1. OH-terminated a-SiO<sub>2</sub>, 4.1 OH/nm², etch step (*O)2Si(OH)2 + HCl(g) → (*O)SiCl(OH)2 + *OH (HCl breaking the Si-O back bond), at a site where one Si atom starts bonded to O at 1.60, O at 1.63, O at 1.64, O at 1.64 Å, 1.45 nm² cell: r2SCAN+rVV10 (remark: one patch of a glass that a learned potential made; one site of one small amorphous model; the surface is metastable, as it has a lower form) transition-state Bader charge of the reacting O atom -1.49 e, transition-state Bader charge of the reacting Si atom 3.25 e, transition-state Bader charge of the reacting Cl atom -0.75 e, transition-state Bader charge of the reacting H atom 0.64 e